- VMo intermetallic (Fd$\bar{3}$m), (110) face, 12.9 Å film: r2SCAN+D3(BJ)-ATM surface energy 3.20 J/m²